Calculated properties

* CsAgS (P-6m2): WC calculated smallest direct gap 0.435 eV
* Ni2Sr4Ba2SO7 (P-1, no. 2): PBEsol formation energy -2.1 eV per atom
* Mn2FeZn (P4/mmm): HSE06 (remark: doubtful: it relaxed to a cell whose proportions differ from the given one's by over 8%) transverse speed of sound in a polycrystal 2.919 km/s, elastic Debye temperature 391.6 K
* NbBaP2O8 (C2/m, no. 12), +0.75% strain applied along the [100] axis: PBEsol (remark: without LO-TO splitting) highest zone-center phonon frequency 1155 cm⁻¹
* ScSbS3 (R3c): r2SCAN density 3.562 g/cm³, mean distance to the nearest neighbour 2.544 Å, lattice constant a 6.855 Å, lattice constant c 18.07 Å, mean distance from the Sb site to its 6 nearest neighbours 2.816 Å
* GaTiB (P-6m2, no. 187), -0.5% (0001) biaxial strain: OFR2 density of states within about 0.2 eV of the Fermi level 0.156 states/eV per atom, mean Fermi velocity 3.031 10⁵ m/s, energy relative to the unstrained cell 1.123 meV/atom, mean in-plane stress, positive in tension -2.289 GPa
* AlNbN2 (P3m1, no. 156): PBEsol density of states within about 0.2 eV of the Fermi level 0.444 states/eV per atom, mean Fermi velocity 3.091 10⁵ m/s, Drude plasma energy (mean over directions) 3.210 eV, Drude plasma energy (in the basal plane) 3.250 eV, Drude plasma energy (along c) 3.127 eV, resistivity times mean free path, ρλ (mean over directions) 16.64 10⁻¹⁶ Ω m²
* SrMgAgSn2 (I-4m2), +3% uniaxial strain along [001]: HSE03 lowest optical phonon at the zone centre (negative if imaginary) 47.27 cm⁻¹
* NiCoMg4O6 (C2/m, no. 12): HSE03 net magnetic moment 0.4 μB per atom
* SrAgI2Br (C2): SevenNet-0+D3(BJ) (machine-learned potential) (remark: without LO-TO splitting) highest zone-center phonon frequency 142 cm⁻¹
* Zn4CuAg (P4/mmm, no. 123): r2SCAN density of states within about 0.2 eV of the Fermi level 0.322 states/eV per atom
* PbThCs2S4 (P2/m, no. 10): MS0 calculated band gap 2.2 eV
* GaNa2F5 (P4/mmm, no. 123): PBEsol+D3(BJ) formation energy -2.6 eV per atom
* SnSi2 (I-4m2, no. 119), +2% (001) biaxial strain: PET-OMat-S (machine-learned potential) volume 26 Å³ per atom
* Al2SSe2 (C2/m): r2SCAN+D4 (remark: doubtful: it includes the strain energy of another functional's geometry) formation energy -1.0 eV per atom
* Sr3BaAsSe2I (Pm, no. 6): MS2 (remark: doubtful: it includes the strain energy of another functional's geometry) formation energy -1.8 eV per atom
* GaZnAu2Mg (P3m1, no. 156): RPA@r2SCAN (remark: doubtful: it includes the strain energy of another functional's geometry) formation energy -0.3 eV per atom
* ordered MgS0.8Te0.2 (I-4m2, no. 119), -2% (001) biaxial strain: HISS calculated band gap 2.7 eV
* Ga5PAs3Sb (R3m), +2.25% uniaxial strain along [11-20], other dimensions held: HSE06 calculated smallest direct gap 0.251 eV
* Ni2LaBaP2 (P-3m1, no. 164): TPSS (remark: doubtful: it includes the strain energy of another functional's geometry) formation energy -1.0 eV per atom
* K2BiO3F (I4mm): TPSS (remark: doubtful: the gap is so narrow that the bands may be crossed or inverted) calculated band gap 0.1 eV
* Cu2AuNi (R3m, no. 160): PBEsol formation energy 0.1 eV per atom
* AgCs2Cl7 (I4/mmm, no. 139): LDA (remark: without LO-TO splitting) highest zone-center phonon frequency 361 cm⁻¹
* ZrZnCu2Se4 (I-42m, no. 121): MACE-MPA-0 (machine-learned potential) lowest optical phonon at the zone centre (negative if imaginary) 43.88 cm⁻¹